Simulation summary

* CaPd3 (Pm-3m, #221): DFT (PBEsol) electron-phonon-coupling-weighted log-average phonon energy 10.6 meV, λ⟨ω²⟩ 38 meV²
* MgReZr2 (Fm-3m, #225): DFT (PBEsol) electron-phonon-coupling-weighted log-average phonon energy 14.3 meV, defect-free London length λL 53 nm, intrinsic coherence length ξ0 4018 nm, λ⟨ω²⟩ 113 meV²
* LiHf2Re (Fm-3m): DFT (PBEsol) electron-phonon-coupling-weighted log-average phonon energy 13.1 meV, defect-free London length λL 47 nm, intrinsic coherence length ξ0 755 nm, λ⟨ω²⟩ 151 meV², thermodynamic critical field μ₀H_c(T = 0 K) 7 mT
* Hf2NS (P63/mmc, #194): DFT (PBEsol) electron-phonon-coupling-weighted log-average phonon energy 20.6 meV, defect-free London length λL 47 nm, intrinsic coherence length ξ0 122 nm, superconducting gap variation over the Fermi surface 42 %, λ⟨ω²⟩ 621 meV²